paraelectric SbSI (space group Pnma) | r2SCAN | C66 2.8 GPa